DFT results

We ran DFT (PBEsol) on W2 Zr3 in I4/mmm and found that its N(E) within ~0.2 eV of EF is 1.487 states/eV per atom.

We ran HSE12 on Fe3 Pd1 Pt2 in P3m1 and found that its N(E) within ~0.2 eV of EF is 0.341 states/eV per atom, its spin polarization P close to the Fermi level is -26.21 % and its largest atomic spin magnetic moment is 3.598 Bohr magnetons.

We ran WC on N1 Sc4 Ti2 in I4/mmm and found that its N(E) within ~0.2 eV of EF is 1.464 states/eV per atom, its spin polarization P close to the Fermi level is 2.31 % and its largest atomic spin magnetic moment is 1.609 Bohr magnetons.

We ran DFT (PBEsol) on Ag6 Ca1 Sb2 in P4/mmm and found that its N(E) within ~0.2 eV of EF is 0.328 states/eV per atom, its elastic tensor component C12 is 47.93 GPa, its elastic tensor component C13 is 68.20 GPa and its elastic tensor component C44 is 19.86 GPa.

We ran hybrid DFT (HSE06) on Bi1 Pd1 Rh1 in P4/nmm and found that its N(E) within ~0.2 eV of EF is 0.162 states/eV per atom.

When Ti5VSn2O2 in Amm2 (at 9 GPa) is calculated with rMS-RPBEl, the N(E) within ~0.2 eV of EF is 0.626 states/eV per atom.

We ran GAM on Cu1 Ga2 Hf1 in Cmcm and found that its N(E) within ~0.2 eV of EF is 0.527 states/eV per atom.

When CaCu3O4 in Cmmm (-0.5% uniaxial strain along [010]) is calculated with DFT (PBEsol), the N(E) within ~0.2 eV of EF is 0.322 states/eV per atom, the spin polarization P close to the Fermi level is -0.20 % and the largest atomic spin magnetic moment is 0.139 Bohr magnetons.

When V2Pt3 in Immm (at 1.5 GPa) is calculated with DFT (PBEsol), the N(E) within ~0.2 eV of EF is 0.810 states/eV per atom.

We ran DFT (r2SCAN) on Cu1 Ru8 in I4/mmm and found that its N(E) within ~0.2 eV of EF is 0.856 states/eV per atom, its polycrystalline shear modulus in the Voigt-Reuss-Hill approximation is 172.6 GPa, its Young's modulus E in the Hill approximation is 434.6 GPa, its elastic tensor component C11 is 535.0 GPa, its elastic tensor component C12 is 153.8 GPa and its elastic tensor component C13 is 211.4 GPa.

We ran hybrid DFT (HSE06) on Ba1 Se3 Ti1 in P4mm and found that its N(E) within ~0.2 eV of EF is 0.051 states/eV per atom.

When Au5Ag4Sb in P3m1 is calculated with HISS, the N(E) within ~0.2 eV of EF is 0.207 states/eV per atom.